gallium(III) nitride, As dopant on a Ga site, charge +1, spin 1/2, about C3v symmetry, nucleus: Ga with 4 N at 1.93 to 2.01 Å, 3.86 Å from the atom with the most spin, mean of 6 alike | HSE06 (remark: this charge is never the stable one) | quadrupole coupling eQVzz/h of ⁶⁹Ga: 18.4 MHz | field-gradient asymmetry η: 0.20 | net spin on the atom (in its Voronoi cell): 0.000 electrons | net s spin on the atom (in its PAW sphere): -0.001 electrons | net p spin on the atom (in its PAW sphere): -0.001 electrons
IGZO in P2/m, Ga vacancy paired with an Al dopant on a Ga site, Ga and Zn ordered in rows, charge -2, spin 1/2, about Cs symmetry, nucleus: Ga with 4 O at 1.80 to 1.94 Å, 4.09 Å from the atom with the most spin, mean of 2 alike | DD-PBE0 on HSE06 geometries | quadrupole coupling eQVzz/h of ⁶⁹Ga: -31.1 MHz | net spin on the atom (in its Voronoi cell): 0.000 electrons
beta-Ga2O3 in C2/m, Zn on Ga's site, charge +1, spin 1, on the Ga site with 4 O at a mean 1.84 Å, about Cs symmetry, nucleus: Ga with 4 O at 1.82 to 1.87 Å, 3.23 Å from the atom with the most spin | DD-PBE0 on HSE06 geometries | quadrupole coupling eQVzz/h of ⁶⁹Ga: -23.1 MHz | net spin on the atom (in its Voronoi cell): -0.005 electrons